Si (space group No. 227), B_Si at the 60° perfect dislocation, Burgers vector 1/2⟨110⟩, line along ⟨110⟩, glide plane (111), core structure: glide set, with a 5/7 ring and its core atoms paired along the line, one defect per 15.4 Å of line | DFT (r2SCAN) (remark: this method missed its lab check) | defect–dislocation interaction energy, attraction counted as positive, Fermi energy 0.21 eV above the valence band edge: 0.56 eV | defect–dislocation interaction energy, attraction counted as positive, Fermi energy 0.34 eV above the valence band edge: 0.56 eV
SiC (space group No. 186), substitutional Cu on the Si site at the Si-core 30° Shockley partial in the basal plane, 4H polytype, Burgers vector 1/3⟨1-100⟩, line along ⟨11-20⟩, glide plane (0001), core structure: glide set, with its core atoms paired along the line, one defect per 12.3 Å of line | DFT (r2SCAN) (remark: this method missed its lab check in Si) | defect–dislocation interaction energy, attraction counted as positive, Fermi energy 0.44 eV above the valence band edge: 2.54 eV | defect–dislocation interaction energy, attraction counted as positive, Fermi energy 2.44 eV above the valence band edge: 1.17 eV
Mo (space group No. 229), substitutional W (Mo site) at the 1/2⟨111⟩ dislocation of screw character, Burgers vector 1/2⟨111⟩, line along ⟨111⟩, one defect per 8.1 Å of line | r2SCAN on PBEsol geometries (remark: this method missed its lab check in other metals; only the best place tried, as it's hardly bound or is repelled) | E_b to the dislocation, positive if attractive: 0.00 eV
GaN (space group P63mc), interstitial Li at the threading edge (a-type) dislocation, Burgers vector 1/3⟨11-20⟩, line along [0001], glide plane (1-100), core structure: 5/7 ring, one defect per 10.4 Å of line | DFT (r2SCAN) (remark: this method missed its lab check in Si) | defect–dislocation interaction energy, attraction counted as positive, Fermi energy 1.14 eV above the valence band edge: 1.87 eV | defect–dislocation interaction energy, attraction counted as positive, Fermi energy 1.99 eV above the valence band edge: 2.94 eV